Simulation summary

Task: estimate the PBEsol on HSE06 geometries result for $\mathrm{Ta_{i}}$ in baddeleyite-type hafnium(IV) oxide (charge -2, spin 1/2, about C1 symmetry, nucleus: Ta with 5 O at 2.12 to 2.22 Å and 3 Hf at 2.56 to 2.84 Å, part of the defect and with the most spin) (remark: transition-metal guests' couplings missed their lab check; this charge is never the stable one; the orbital term is left out, and may be large; the isotropic part lacks core polarization).
Answer: axial ¹⁸¹Ta hyperfine coupling b (A∥ = a + 2b) 41.4 MHz